A Si dangling bond (backed by three Si, a centre of the Pb family) near the interface of Si(111)/SiO2 system (located in Si, interface 2 at a distance of 0.9 Å) was studied in HISS (remark: one site in one model; shallow levels aren't counted), where its stable charge with the Fermi level at the VBM of Si equals 1 e and its stable charge with the Fermi level at the CBM of Si equals -1 e.